According to DFT (r2SCAN), a Ga atom occupying an Al lattice site (Ga$_{Al}$) in hexagonal AlSc$_2$ [P6$_3$/mmc, no. 194] (1 in every 12 substituted) has a lattice constant a of 4.885 Å, a lattice constant c of 6.164 Å, a mean distance from the doped site to its 11 nearest neighbours of 3.084 Å and a change in volume per atom of -0.343 %.
According to DFT (r2SCAN), a Ga atom occupying a Ge lattice site (Ga$_{Ge}$) in rhombohedral ordered Ge$_{0.75}$Si$_{0.25}$O$_2$ [R$\bar{3}$, no. 148] (1 in every 6 substituted) has a lattice constant a of 6.530 Å, a lattice constant c of 8.224 Å, a mean distance from the doped site to its 6 nearest neighbours of 1.998 Å and a change in volume per atom of 1.127 %.
At the DFT (PBE) level, a P atom occupying an O lattice site (P$_{O}$) in rhombohedral RuBiO$_3$ [R3c, no. 161] (with 16.7% phosphorus) shows a lattice constant a of 5.838 Å, a lattice constant c of 13.67 Å, a mean distance from the doped site to its 2 nearest neighbours of 2.226 Å and a change in volume per atom of 12.81 %.
At the DFT (PBEsol) level, monoclinic Si$_2$C$_3$ [C2/m, no. 12] shows a lattice constant a of 15.55 Å, a lattice constant b of 3.001 Å, a lattice constant c of 4.396 Å, a density of 3.110 g/cm³, a mean distance to the nearest neighbour of 1.721 Å and a β of the conventional cell of 106.4 °.
At the DFT (PBEsol) level, monoclinic GeSi$_2$ [C2/m, no. 12] (-3% biaxial epitaxial strain on (001), i.e. {311} referred to the cubic parent cell) shows a lattice constant a of 12.54 Å, a lattice constant b of 3.791 Å and a lattice constant c of 5.599 Å.
According to DFT (PBE), a Cd atom occupying a Na lattice site (Cd$_{Na}$) in cubic In$_3$SrNaP$_4$ [P$\bar{4}$3m, no. 215] (1 in every 4 substituted) has a lattice constant a of 6.370 Å, a mean distance from the doped site to its 4 nearest neighbours of 2.563 Å and a change in volume per atom of 1.251 %.
At the DFT (PBEsol) level, tetragonal AlGa$_2$Sb$_3$ [I$\bar{4}$m2, no. 119] (at a (001) biaxial strain of -1%) shows a lattice constant a of 4.300 Å and a lattice constant c of 18.53 Å.
According to DFT (PBE), a two-dimensional crystal of Ge$_2$PBr has a lattice constant a of 3.780 Å, a lattice constant b of 4.608 Å and a height between the outermost atoms of 8.655 Å.